{"formula": "hexagonal intermetallic AuAl", "sg": "P-6m2", "xc": "EAM (force field)", "remark": "without LO-TO splitting", "top optical phonon [cm⁻¹]": 227}